First-principles data

| compound | symmetry | case | theory | remark | result | observed |
|---|---|---|---|---|---|---|
| Pt₆SiGe | Cm, monoclinic | - | MS-PBEl | - | DOS near EF (about ±0.4 eV) 0.362 states/eV per atom | - |
| ScCoGa₃ | Pm3̄m, cubic | Si atom occupying a Ga lattice site (14-fold site), sublattice concentration 1/18 | HISS | - | DOS near EF (about ±0.4 eV) 0.282 states/eV per atom | - |
| Ti3NbMo2Al4 | P1 | - | r2SCAN | - | DOS near EF (about ±0.4 eV) 0.711 states/eV per atom; mixing enthalpy with respect to C2/m Ti₂MoAl₂ and C2/m Nb₂MoAl₂ 1.929 meV per atom | - |
| Zr₃RuAl₃Ge₂ | P31m, trigonal | In atom occupying a Ge lattice site, sublattice concentration 1/6 | HSE06 | - | DOS near EF (about ±0.4 eV) 0.391 states/eV per atom | - |
| YGa₄Al | Pmma, orthorhombic | - | HISS | - | DOS near EF (about ±0.4 eV) 0.285 states/eV per atom | - |
| V-phase Sc₂AlSi₂ | - | Tl atom occupying an Al lattice site, sublattice concentration 1/6 | r2SCAN+SOC | - | DOS near EF (about ±0.4 eV) 0.358 states/eV per atom | - |
| UAsTe | P4/nmm, tetragonal | Bi atom occupying a Te lattice site, sublattice concentration 1/8 | PBEsol | - | DOS near EF (about ±0.4 eV) 2.204 states/eV per atom; spin polarization near the Fermi level 82.06 %; total spin magnetic moment of the cell 17.44 Bohr magnetons; highest spin moment of any atom 2.017 Bohr magnetons | - |
| Sc₆IrAg₅ | Immm, orthorhombic | - | LDA | - | DOS near EF (about ±0.4 eV) 0.859 states/eV per atom | - |
| TiWN₂ | P3m1, trigonal | neutral N vacancy (next to 4 Ti), supercell of 32 atoms | r2SCAN | - | DOS near EF (about ±0.4 eV) 0.565 states/eV per atom | - |
| A15 Mo₃Sn | Pm3̄n, cubic | - | r2SCAN+SOC | - | DOS near EF (about ±0.4 eV) 0.551 states/eV per atom | - |
| molybdenum mononitride (MoN) | P3m1, trigonal | Bi atom occupying a Mo lattice site, sublattice concentration 1/18 | r2SCAN | - | DOS near EF (about ±0.4 eV) 0.527 states/eV per atom | - |
| D03 Fe₃Ga | Fm3̄m, cubic | - | r2SCAN+rVV10 | - | DOS near EF (about ±0.4 eV) 0.747 states/eV per atom; spin polarization near the Fermi level -55.51 %; highest spin moment of any atom 2.722 Bohr magnetons | ordered moment = 2.18 μB (for Fe, 298 K, site D) |
| MgAgSn | I4/mmm, tetragonal | - | PBEsol | - | DOS near EF (about ±0.4 eV) 0.370 states/eV per atom | - |
| CaGa₂Ge | P4/mmm, tetragonal | - | PBEsol | - | DOS near EF (about ±0.4 eV) 0.411 states/eV per atom | - |
| W₅MoN₆ | P3m1, trigonal | neutral N vacancy (site 3 of 6), supercell of 48 atoms | r2SCAN+SOC | - | DOS near EF (about ±0.4 eV) 0.634 states/eV per atom | - |
| NbSi₄C₅ | P3m1, trigonal | neutral C vacancy (site 5 of 5), supercell of 70 atoms | r2SCAN | - | DOS near EF (about ±0.4 eV) 0.242 states/eV per atom | - |
| V2W | I4/mmm | - | HSE06 | - | DOS near EF (about ±0.4 eV) 0.986 states/eV per atom | - |
| Ni₆In₂BiSb | P6̄m2, hexagonal | - | LDA | - | DOS near EF (about ±0.4 eV) 0.615 states/eV per atom | - |
| Sc₃Ru₂Pt | P3̄m1, trigonal | neutral Ru-on-Sc antisite (next to 4 Pt and 4 Ru), supercell of 36 atoms | HSE06 | - | DOS near EF (about ±0.4 eV) 0.337 states/eV per atom | - |
| Pt3Cu7 | P-1 | neutral Cu vacancy (site 1 of 4), 30-atom cell | PBEsol | - | DOS near EF (about ±0.4 eV) 0.542 states/eV per atom | - |
| TaCr2 | Fd-3m | Cd substituting for Cr, 1 in 16 | LAK | - | DOS near EF (about ±0.4 eV) 0.733 states/eV per atom | - |
| Sr₂FeAlO₆ | P4/mmm, tetragonal | - | HSE06 | doubtful | DOS near EF (about ±0.4 eV) 0.158 states/eV per atom; spin polarization near the Fermi level -51.38 % | - |
| BaMgPt2Zn | I-4m2 | - | r2SCAN | - | DOS near EF (about ±0.4 eV) 0.336 states/eV per atom | - |
| Mo₁₅Co | Pm3̄m, cubic | Pb atom occupying a Mo lattice site (site 4 of 4), sublattice concentration 1/30 | r2SCAN | - | DOS near EF (about ±0.4 eV) 0.620 states/eV per atom; spin polarization near the Fermi level 4.26 %; total spin magnetic moment of the cell 4.313 Bohr magnetons; highest spin moment of any atom 1.926 Bohr magnetons | - |